Relaxed structures from a DFT study of the reaction Te (adatom) + As (top layer) → Te (top layer) + As (adatom) (incorporation of an adatom) on clean InAs(110)

They can include metastable forms and reference structures, such as a clean host or a free molecule. Learned potentials proposed many of the starting structures, and made any amorphous part.

A slab (As30H12In30Te), relaxed in r2SCAN+rVV10 with the first 24 atoms held:
73
Lattice="12.9031 0 0 0 12.1652 0 0 0 25" pbc="T T F"
H 0 1.01 6
H 4.301 1.01 6
H 8.602 1.01 6
H 0 7.093 6
H 4.301 7.093 6
H 8.602 7.093 6
H 2.151 3.679 6.18
H 6.452 3.679 6.18
H 10.753 3.679 6.18
H 2.151 9.761 6.18
H 6.452 9.761 6.18
H 10.753 9.761 6.18
In 0 0 7.429
In 4.301 0 7.429
In 8.602 0 7.429
As 2.151 4.562 7.429
As 6.452 4.562 7.429
As 10.753 4.562 7.429
In 0 6.083 7.429
In 4.301 6.083 7.429
In 8.602 6.083 7.429
As 2.151 10.645 7.429
As 6.452 10.645 7.429
As 10.753 10.645 7.429
In 2.15 2.94 9.532
In 6.459 2.953 9.54
In 10.746 2.954 9.541
In 2.15 9.033 9.536
In 6.464 9.03 9.532
In 10.74 9.03 9.533
As 4.308 1.429 9.601
As 8.602 1.423 9.613
As 12.896 1.429 9.602
As 4.305 7.514 9.602
As 8.602 7.495 9.611
As 12.899 7.514 9.602
As 6.464 4.427 11.74
As 10.74 4.427 11.742
As 2.15 4.483 11.697
In 4.338 5.971 11.713
In 8.602 5.976 11.744
In 12.866 5.971 11.713
As 2.149 10.529 11.713
As 6.481 10.505 11.726
As 10.721 10.503 11.728
In 4.331 12.02 11.687
In 12.871 12.019 11.687
In 8.602 12.093 11.764
As 4.335 1.404 13.817
As 12.868 1.403 13.817
In 2.15 2.863 13.766
As 0.016 7.499 13.84
As 4.285 7.504 13.837
As 8.603 1.498 13.915
As 8.601 7.508 13.897
In 2.149 9.053 13.933
In 6.419 3.024 14.013
In 10.786 3.027 14.018
In 6.441 9.035 13.955
In 10.764 9.031 13.958
In 8.596 5.554 15.638
In 0.008 11.626 15.553
In 4.29 11.627 15.552
In 8.601 11.633 15.554
In -0.001 5.88 15.909
In 4.3 5.887 15.905
As 6.381 4.316 16.34
As 10.811 4.32 16.343
As 2.15 10.323 16.269
As 6.446 10.34 16.268
As 10.756 10.339 16.269
Te 2.113 3.398 16.549
As 2.152 5.873 17.454

A slab (As30H12In30Te), relaxed in r2SCAN+rVV10 with the first 24 atoms held:
73
Lattice="12.9031 0 0 0 12.1652 0 0 0 25" pbc="T T F"
H 0 1.01 6
H 4.301 1.01 6
H 8.602 1.01 6
H 0 7.093 6
H 4.301 7.093 6
H 8.602 7.093 6
H 2.151 3.679 6.18
H 6.452 3.679 6.18
H 10.753 3.679 6.18
H 2.151 9.761 6.18
H 6.452 9.761 6.18
H 10.753 9.761 6.18
In 0 0 7.429
In 4.301 0 7.429
In 8.602 0 7.429
As 2.151 4.562 7.429
As 6.452 4.562 7.429
As 10.753 4.562 7.429
In 0 6.083 7.429
In 4.301 6.083 7.429
In 8.602 6.083 7.429
As 2.151 10.645 7.429
As 6.452 10.645 7.429
As 10.753 10.645 7.429
In 2.151 2.934 9.52
In 6.467 2.957 9.541
In 10.737 2.957 9.54
In 2.151 9.01 9.501
In 6.469 9.029 9.541
In 10.735 9.029 9.541
As 4.319 1.445 9.595
As 8.602 1.428 9.61
As 12.886 1.446 9.595
As 4.31 7.495 9.613
As 8.602 7.471 9.634
As 12.895 7.495 9.613
As 2.151 10.669 11.565
As 2.151 4.383 11.725
In 4.339 5.876 11.685
In 12.866 5.877 11.684
As 6.508 10.561 11.715
As 10.697 10.56 11.716
In 4.372 12.085 11.713
In 12.832 12.086 11.713
In 8.603 0.025 11.82
As 6.466 4.352 11.787
As 10.739 4.352 11.787
In 8.603 5.917 11.76
In 2.15 8.993 13.546
As 0.008 7.514 13.693
As 4.293 7.515 13.693
In 2.151 2.789 13.847
As 8.602 7.484 13.87
In 6.456 8.999 13.862
In 10.749 8.998 13.863
As 4.346 1.335 13.965
As 12.858 1.335 13.965
As 8.602 1.581 14.03
In 6.371 3.125 14.198
In 10.834 3.125 14.198
In 8.603 11.622 15.55
In 4.412 11.439 15.594
In 12.794 11.439 15.594
In 8.603 5.634 15.748
In 0.244 6.288 16.004
In 4.058 6.288 16.003
As 2.151 10.062 16.003
Te 2.151 4.133 16.287
As 6.541 10.169 16.274
As 10.664 10.169 16.274
As 6.254 4.631 16.402
As 10.953 4.631 16.402
As 2.151 7.919 17.309

A slab (As30H12In30Te), relaxed in r2SCAN+rVV10 with the first 24 atoms held:
73
Lattice="12.9031 0 0 0 12.1652 0 0 0 25" pbc="T T F"
H 0 1.01 6
H 4.301 1.01 6
H 8.602 1.01 6
H 0 7.093 6
H 4.301 7.093 6
H 8.602 7.093 6
H 2.151 3.679 6.18
H 6.452 3.679 6.18
H 10.753 3.679 6.18
H 2.151 9.761 6.18
H 6.452 9.761 6.18
H 10.753 9.761 6.18
In 0 0 7.429
In 4.301 0 7.429
In 8.602 0 7.429
As 2.151 4.562 7.429
As 6.452 4.562 7.429
As 10.753 4.562 7.429
In 0 6.083 7.429
In 4.301 6.083 7.429
In 8.602 6.083 7.429
As 2.151 10.645 7.429
As 6.452 10.645 7.429
As 10.753 10.645 7.429
In 2.144 2.943 9.535
In 6.449 2.924 9.513
In 10.76 2.945 9.539
In 2.147 9.048 9.55
In 6.45 9.04 9.539
In 10.76 9.038 9.534
As 0.001 1.407 9.623
As 4.292 1.414 9.615
As 8.608 1.423 9.603
As 0.004 7.51 9.609
As 4.294 7.524 9.592
As 8.608 7.527 9.589
As 6.465 4.484 11.642
As 2.146 4.445 11.724
As 10.749 4.428 11.733
In 4.297 5.972 11.69
In 8.625 5.992 11.697
In 12.888 5.963 11.721
As 6.453 10.511 11.733
As 10.744 10.508 11.732
In 4.303 12.048 11.744
In 8.602 12.051 11.719
As 2.153 10.497 11.771
In 12.9 12.044 11.759
As 8.558 1.453 13.837
As 4.331 7.453 13.846
As 4.392 1.473 13.864
As 12.869 1.456 13.901
In 2.183 2.88 13.867
In 6.499 3.154 13.909
As 8.568 7.43 13.877
As 12.879 7.546 13.851
In 10.69 2.986 13.981
In 2.193 9.011 14.013
In 6.463 9.022 13.956
In 10.678 9.03 13.954
In 8.572 11.652 15.544
In 12.596 5.659 15.59
In 12.896 11.6 15.555
In 4.329 11.651 15.551
In 4.617 5.787 15.834
In 8.482 5.761 15.932
As 10.594 4.228 16.345
Te 2.127 4.4 16.319
As 6.451 10.321 16.273
As 10.721 10.341 16.261
As 2.172 10.362 16.289
As 6.254 3.704 16.463
As 6.529 5.979 17.609

A slab (As30H12In30Te), relaxed in r2SCAN+rVV10 with the first 24 atoms held:
73
Lattice="12.9031 0 0 0 12.1652 0 0 0 25" pbc="T T F"
H 0 1.01 6
H 4.301 1.01 6
H 8.602 1.01 6
H 0 7.093 6
H 4.301 7.093 6
H 8.602 7.093 6
H 2.151 3.679 6.18
H 6.452 3.679 6.18
H 10.753 3.679 6.18
H 2.151 9.761 6.18
H 6.452 9.761 6.18
H 10.753 9.761 6.18
In 0 0 7.429
In 4.301 0 7.429
In 8.602 0 7.429
As 2.151 4.562 7.429
As 6.452 4.562 7.429
As 10.753 4.562 7.429
In 0 6.083 7.429
In 4.301 6.083 7.429
In 8.602 6.083 7.429
As 2.151 10.645 7.429
As 6.452 10.645 7.429
As 10.753 10.645 7.429
In 2.151 2.948 9.527
In 6.461 2.955 9.536
In 10.742 2.955 9.535
In 2.15 9.011 9.521
In 6.465 9.035 9.545
In 10.739 9.035 9.545
As 4.309 1.441 9.594
As 8.601 1.421 9.616
As 12.894 1.441 9.594
As 4.312 7.506 9.604
As 8.602 7.488 9.621
As 12.892 7.506 9.604
As 2.149 10.584 11.639
As 2.151 4.446 11.715
In 4.327 5.958 11.712
In 12.878 5.957 11.71
As 6.467 10.513 11.737
As 10.735 10.514 11.736
In 4.338 12.06 11.698
In 12.865 12.06 11.697
As 6.461 4.407 11.755
As 10.743 4.409 11.752
In 8.601 5.976 11.764
In 8.601 12.064 11.751
In 2.15 2.782 13.777
As 0.053 7.613 13.774
As 4.248 7.615 13.777
As 4.301 1.3 13.906
As 12.901 1.302 13.905
As 8.603 1.401 13.934
As 8.602 7.566 13.889
In 2.15 9.307 13.937
In 6.417 2.893 13.964
In 10.787 2.897 13.961
In 6.425 9.109 14.015
In 10.78 9.107 14.01
In 8.601 5.551 15.527
In 4.51 5.716 15.474
In 12.693 5.716 15.474
In 8.608 11.599 15.683
In 4.189 11.743 15.948
In 0.113 11.755 15.956
Te 2.15 4.326 16.235
As 6.462 4.247 16.28
As 10.742 4.247 16.279
As 6.404 10.349 16.354
As 10.811 10.344 16.35
As 2.168 9.77 16.503
As 2.151 12.073 17.562

A slab (As30H12In30Te), relaxed in r2SCAN+rVV10 with the first 24 atoms held:
73
Lattice="12.9031 0 0 0 12.1652 0 0 0 25" pbc="T T F"
H 0 1.01 6
H 4.301 1.01 6
H 8.602 1.01 6
H 0 7.093 6
H 4.301 7.093 6
H 8.602 7.093 6
H 2.151 3.679 6.18
H 6.452 3.679 6.18
H 10.753 3.679 6.18
H 2.151 9.761 6.18
H 6.452 9.761 6.18
H 10.753 9.761 6.18
In 0 0 7.429
In 4.301 0 7.429
In 8.602 0 7.429
As 2.151 4.562 7.429
As 6.452 4.562 7.429
As 10.753 4.562 7.429
In 0 6.083 7.429
In 4.301 6.083 7.429
In 8.602 6.083 7.429
As 2.151 10.645 7.429
As 6.452 10.645 7.429
As 10.753 10.645 7.429
In 2.164 2.955 9.532
In 6.452 2.958 9.514
In 10.741 2.965 9.545
In 2.152 9.006 9.523
In 6.456 9.008 9.523
In 10.745 9.007 9.519
As 4.303 1.426 9.604
As 8.603 1.435 9.596
As 0 1.463 9.591
As 4.305 7.48 9.64
As 8.599 7.477 9.637
As 12.9 7.49 9.608
As 6.464 4.343 11.739
As 2.164 4.459 11.723
In 12.883 5.955 11.726
As 2.085 10.53 11.684
As 6.468 10.537 11.689
As 10.804 10.537 11.672
In 4.268 11.983 11.665
In 8.646 12.023 11.675
In 12.894 12.135 11.726
As 10.729 4.434 11.757
In 4.361 5.931 11.788
In 8.564 5.953 11.801
In 6.439 2.569 13.822
As 0.001 7.563 13.827
As 4.291 7.632 13.809
As 4.207 1.258 13.873
As 8.702 1.305 13.879
As 12.852 1.485 13.921
In 2.166 2.917 13.86
As 8.637 7.589 13.867
In 2.142 9.12 13.93
In 6.482 9.098 13.921
In 10.755 9.117 13.906
In 10.684 3.066 14.039
As 6.485 4.769 15.068
In 12.692 5.695 15.593
In 4.283 11.501 15.629
In 8.629 11.531 15.613
In 0 11.634 15.576
In 8.634 6.016 15.975
In 4.511 6.276 16.017
Te 2.241 4.452 16.294
As 2.097 10.275 16.321
As 6.463 10.266 16.316
As 10.803 10.277 16.301
As 10.663 4.333 16.383
As 6.51 5.47 17.527

A slab (As30H12In30Te), relaxed in r2SCAN+rVV10 with the first 24 atoms held:
73
Lattice="12.9031 0 0 0 12.1652 0 0 0 25" pbc="T T F"
H 0 1.01 6
H 4.301 1.01 6
H 8.602 1.01 6
H 0 7.093 6
H 4.301 7.093 6
H 8.602 7.093 6
H 2.151 3.679 6.18
H 6.452 3.679 6.18
H 10.753 3.679 6.18
H 2.151 9.761 6.18
H 6.452 9.761 6.18
H 10.753 9.761 6.18
In 0 0 7.429
In 4.301 0 7.429
In 8.602 0 7.429
As 2.151 4.562 7.429
As 6.452 4.562 7.429
As 10.753 4.562 7.429
In 0 6.083 7.429
In 4.301 6.083 7.429
In 8.602 6.083 7.429
As 2.151 10.645 7.429
As 6.452 10.645 7.429
As 10.753 10.645 7.429
In 6.448 2.942 9.532
In 2.141 2.951 9.532
In 10.769 2.956 9.54
In 2.142 9.035 9.549
In 6.45 9.005 9.494
In 10.757 9.031 9.54
As 0.003 1.424 9.611
As 4.286 1.438 9.601
As 8.616 1.451 9.591
As -0.001 7.485 9.627
As 4.291 7.491 9.618
As 8.608 7.494 9.607
As 6.463 10.65 11.56
As 6.463 4.373 11.746
In 4.309 5.89 11.705
In 8.624 5.897 11.689
In 12.891 5.917 11.738
As 2.114 10.551 11.738
As 10.77 10.562 11.711
In 4.26 12.083 11.729
In 8.647 12.12 11.727
As 2.15 4.383 11.756
As 10.757 4.362 11.78
In 12.891 12.138 11.79
In 6.48 9.005 13.567
As 4.325 7.521 13.731
As 8.601 7.487 13.733
As 12.899 7.524 13.828
In 2.173 9.012 13.913
In 10.725 9.016 13.869
As 4.357 1.347 13.968
As 8.569 1.388 13.962
As 12.845 1.521 13.988
In 2.207 2.917 13.991
In 6.45 3.025 14.059
In 10.632 3.088 14.16
In 4.227 11.464 15.611
In 8.747 11.511 15.587
In 0.017 11.603 15.555
In 12.675 5.687 15.656
In 8.295 6.145 15.984
In 4.961 6.312 15.961
As 6.51 10.117 16.002
As 6.474 4.223 16.341
Te 2.306 4.629 16.279
As 2.094 10.195 16.307
As 10.842 10.186 16.277
As 10.497 4.542 16.403
As 6.594 8.021 17.348

A slab (As30H12In30Te), relaxed in r2SCAN+rVV10 with the first 24 atoms held:
73
Lattice="12.9031 0 0 0 12.1652 0 0 0 25" pbc="T T F"
H 0 1.01 6
H 4.301 1.01 6
H 8.602 1.01 6
H 0 7.093 6
H 4.301 7.093 6
H 8.602 7.093 6
H 2.151 3.679 6.18
H 6.452 3.679 6.18
H 10.753 3.679 6.18
H 2.151 9.761 6.18
H 6.452 9.761 6.18
H 10.753 9.761 6.18
In 0 0 7.429
In 4.301 0 7.429
In 8.602 0 7.429
As 2.151 4.562 7.429
As 6.452 4.562 7.429
As 10.753 4.562 7.429
In 0 6.083 7.429
In 4.301 6.083 7.429
In 8.602 6.083 7.429
As 2.151 10.645 7.429
As 6.452 10.645 7.429
As 10.753 10.645 7.429
In 2.136 2.94 9.532
In 6.451 2.923 9.494
In 10.767 2.945 9.54
In 2.138 9.046 9.549
In 6.457 9.026 9.533
In 10.761 9.042 9.542
As -0.001 1.388 9.641
As 4.292 1.411 9.613
As 8.611 1.417 9.607
As 0 7.515 9.604
As 4.287 7.532 9.592
As 8.618 7.522 9.597
As 6.459 4.56 11.574
As 2.114 4.494 11.705
As 10.783 4.469 11.726
In 4.27 6.013 11.714
In 8.652 6.021 11.733
As 6.462 10.461 11.74
In 4.289 11.961 11.686
In 8.623 11.984 11.688
In 12.885 6.075 11.784
As 2.144 10.444 11.792
As 10.747 10.444 11.777
In 12.892 11.992 11.769
In 6.462 2.878 13.555
In 2.156 2.779 13.708
As 4.34 1.371 13.751
As 8.595 1.39 13.752
As 12.879 1.362 13.914
In 10.739 2.891 13.867
As 4.32 7.493 13.923
As 12.898 7.708 13.935
As 8.583 7.456 13.964
In 6.466 9.099 14.048
In 2.252 9.207 14.202
In 10.634 9.203 14.178
In 12.661 5.679 15.488
In 8.698 5.408 15.588
In 4.453 5.483 15.557
In 12.896 11.623 15.781
In 4.668 0.012 16.004
In 8.23 0.021 15.987
As 6.511 3.927 16.031
As 10.802 4.089 16.295
Te 2.076 4.198 16.276
As 6.455 10.256 16.342
As 2.353 10.667 16.398
As 10.538 10.657 16.384
As 6.443 1.803 17.328
